At the PET-OMat-S (machine-learned potential) level, TaWMoP3 (P3m1) shows a B0 of 212 GPa.

According to PET-OMat-S+D3(BJ) (machine-learned potential), AgInCl4 (C2/m, no. 12) has a B0 of 18 GPa.